Computed values

* sodium ditungstate (Na2W2O7) in Cmc21: G0W0 with spin-orbit coupling calculated bandgap energy 3.92 eV
* LiRu2B2 in Cmmm: r²SCAN shear elastic modulus 111 GPa, Young's modulus (Y) 274 GPa
* LaHg2Bi in P4/mmm: r2SCAN+rVV10 with the RPA's correction mean formation energy of a set of vacancies (RPA-corrected) 0.99 eV
* Ca2Bi2Te5 in P-3m1, (0001) surface: r2SCAN+rVV10 IP 5.81 eV